Q: What does DFT (r2SCAN) give for MnFeAs (P-62m)?
A: The magnetic moment is 1.60 Bohr magnetons per atom.